First-principles data

Task: estimate the HSE06 (relaxed in HSE06) result for oxygen vacancy in amorphous In–Ga–O (In:Ga = 2:1) (180-atom sample no. 7, Fermi level at the conduction band minimum, against ½O2) (remark: a learned potential made the glass; not checked against measurements; corrected for the glass's own relaxation).
Answer: formation energy of the most stable site plus percolation barrier for migration, charge +2 2.77 eV

Q: What does r2SCAN with HSE06 band edges give for an As dopant on an In site (AsIn) in monoclinic ordered In0.125Al0.875N (Cm, #8) (an ordered alloy)?
A: The zero-phonon line (ZPL) for hole capture at q = 0 is 3.09 eV, the relaxation energy for hole capture in charge state 0 is 1.34 eV, the mean phonon energy Eph for capture of a hole by the 0 charge state is 57 meV, the lower bound on the electron–phonon coupling strength (Huang–Rhys S) for hole capture at defect charge 0 is 23.6, the classical activation barrier to radiationless hole capture at a centre of charge 0 is 0.58 eV and the spectral width of the emission at T = 300 K (h⁺ capture, initial q = 0) is 0.73 eV.

Q: What does harmonic transition-state theory on RPBE//rev-vdW-DF2 give for Ir(cyclo-CCH2CH2CHCHCH2CH2CH)* → Ir* + cyclo-CCH2CH2CHCHCH2CH2CH* on Ir(211) (remark: a much lower path may exist)?
A: The log10 k_fwd (s⁻¹) at 200 °C is -3.7, the log10 k_fwd (s⁻¹) at 300 °C is -0.6, the log10 k_fwd (s⁻¹) at 400 °C is 1.6 and the log10(k_rev/s⁻¹) at 300 °C, per site at unit coverages is 3.6.

Q: What does HISS give for the H-F pair (H_{i}–F_{i}) in m-hafnium(IV) oxide (net spin 1 μB at charge +1 and 0 μB at charge 0) (remark: such values missed their lab check)?
A: The emission FWHM at 0 K for electron capture in charge state +1 is 0.61 eV.

Task: estimate the scalar-relativistic r2SCAN result for an isolated neutral Mo–Te atom pair (lowest electronic state found, spin-unrestricted).
Answer: Nα − Nβ at R = 1.8 Å 4, Nα − Nβ at R = 2 Å 4 and Nα − Nβ at R = 2.2 Å 4

Task: estimate the r²SCAN result for an O atom (bonded to 2 Ga and 2 Zn; 3.22 Å from the defect) at an O vacancy holding two H (charge +2; as one H on metal and a hydroxyl; the missing O was bonded to 3 Zn; nearest metals Zn at 1.8 Å, Zn at 2.2 Å, Zn at 2.5 Å, Zn at 3.2 Å and In at 3.7 Å) in amorphous InGaZnO4 (cooled at 270 K/ps) (remark: not checked against measurements; a learned potential made the glass; without the cell's charged background, about 0.2 eV higher per unit of positive charge; with the core hole its sign may differ).
Answer: initial-state O 1s core-level shift (CLS) from the mean O binding energy in the defect-free film -0.12 eV and initial-state O 1s core-level shift (CLS) from the same atom's binding energy in the pristine structure -0.08 eV

Q: What does r2SCAN + T-matrix and Boltzmann transport give for a F dopant on an O site (FO) in bixbyite diindium trioxide (Ia-3, #206) (charge +1, no free-carrier scattering, 1e20 defects/cm³, 300 K, relaxation-time approximation) (remark: this method missed its lab check on dopants that give free carriers; the defect's scattering is probably a little low; the change in the bonds probably reaches beyond the atoms calculated)?
A: The ν at 50% cumulative κL is 1.5 THz and the phonon MFP at 50% thermal conductivity accumulation is 120 nm.

Q: What does HSE06 on r2SCAN geometries give for 3C-SiC (space group F-43m) doped with 3.0×10²¹ cm⁻³ In occupying 6.25% of the Si sites (periodic array of neutral dopants, at the undoped r2SCAN lattice, no spin-orbit coupling) (remark: not checked against measurements; its carriers are neither clearly free nor bound; the valence band edge is ill-defined)?
A: The calculated ⟨E⟩ − Ev of the impurity band in the bandgap is 0.09 eV, the calculated in-gap impurity band minimum (energy above the VBM) is -0.21 eV, the calculated energy above the VBM of the top of the impurity band in the bandgap is 0.36 eV, the fractional occupation of the impurity band in the band gap is 58 %, the projection of the in-gap impurity band onto the In atom is 13 % and the combined contribution of the sites adjacent to the In dopant to the in-gap defect band is 34 %.

Q: What does ωB97M-V//ωB97X-D3(BJ) give for the dissociation of gas-phase RhCl2Br⁺ into RhClBr⁺ and Cl (remark: not checked against measurements; a ground state's spin is unsure)?
A: The dissociation energy (T = 0 K) is 1.98 eV.

Task: estimate the RPBE//r2SCAN+rVV10 result for the reaction Ga* + 3 F* + 3 CH3COOH(g) → Ga vacancy + Ga(CH3COO)3(g) + 3 HF(g) at a top Ga atom (originally bonded to 3 F and 2 O) on surface-fluorinated β-Ga2O3(010), 11.6 F nm⁻² (1.37 nm² cell) (remark: r2SCAN+rVV10 missed its lab check on which materials etch; the surface is metastable, as it has a lower form).
Answer: ΔE_overall per atom removed 2.00 eV

Q: What does PBE0-D3(BJ)//ωB97X-D3(BJ) give for the gas-phase dissociative electron attachment e⁻ + LaCl2(NMe2) → LaCl(NMe2)⁻ + Cl (remark: not checked against measurements)?
A: The minimum energy thermochemically required for the reaction at 0 K is 4.56 eV.

Task: estimate the HISS result for N on O's site in amorphous In-Zn oxide (In:Zn = 1:1) (at an O site originally bonded to In at 2.08 Å, In at 2.12 Å, In at 2.15 Å) (remark: a learned potential made the glass; not checked against measurements, and a related check on crystals missed; a single hole may be bound too weakly; one site in one model; may include the glass's own relaxation; includes a lasting rearrangement of the glass).
Answer: defect correlation energy U_eff 1.91 eV

Task: estimate the r²SCAN result for an O atom (bonded to 1 Ga and 3 Zn; 2.73 Å from the defect) at interstitial H (charge -1; as H on metal; nearest metals Ga at 1.6 Å, Ga at 2.0 Å, Zn at 2.6 Å, Zn at 3.1 Å and In at 3.3 Å) in amorphous InGaZnO_x (In/Ga/Zn molar ratio 2/1/3) (remark: not checked against measurements; a learned potential made the glass; usually not the lowest form at this charge; without the cell's charged background, about 0.2 eV higher per unit of positive charge; with the core hole its sign may differ).
Answer: initial-state O 1s core-level shift (CLS) from the mean O binding energy in the defect-free film 0.26 eV and initial-state O 1s core-level shift (CLS) from the same atom's binding energy in the pristine structure -0.06 eV

Q: What does ωB97M-V//ωB97X-D3(BJ) give for gaseous TiI3 (name: titanium triiodide) (remark: not checked against measurements; unsure, as CCSD(T) disagrees; probably a little low, as the bonds to iodine come out too short)?
A: The vertical photodetachment energy of the anion is 3.07 eV.

Task: estimate the transition-state theory on r2SCAN+rVV10 result for the etch step (*Si)2(*SiH)SiCl + Cl2(g) → (*Si)2SiCl2 + *SiHCl (Cl2 breaking the Si-Si dimer bond) on (2×1) Si(100) with H on every dimer atom, one each (1.18 nm² cell) (remark: this method missed its lab check on barriers; a lower path may exist).
Answer: log10 of the reaction rate per free site (s⁻¹) from the gas at 1 Torr and 25 °C -0.1, log10 of the reaction rate per free site (s⁻¹) from the gas at 1 Torr and 250 °C 1.1, log10 of the reaction rate per free site (s⁻¹) from the gas at 1 Torr and 600 °C 1.9, base-10 logarithm of the forward rate constant in s⁻¹ at 25 °C, with the adsorbed state as the initial state 5.8, base-10 logarithm of the forward rate constant in s⁻¹ at 250 °C, with the adsorbed state as the initial state 8.6 and base-10 logarithm of the forward rate constant in s⁻¹ at 600 °C, with the adsorbed state as the initial state 10.0

Task: estimate the r²SCAN result for the partial dislocation with Burgers vector a/3⟨1-100⟩ + c/2⟨0001⟩ in hexagonal zinc monoxide (P6_3mc, #186) (Burgers vector 1/6⟨2-203⟩, line along ⟨11-20⟩, fault plane (0001), lowest core structure found, dipole array with cores 13 Å apart) (remark: the same calculation in HSE06 missed its lab check).
Answer: topmost filled level over both cores, measured from the top of the bulk valence band, at a bulk gap of 1.26 eV 0.87 eV and lowest unoccupied level relative to the bulk VBM (over both cores, bulk band gap 1.26 eV) 1.09 eV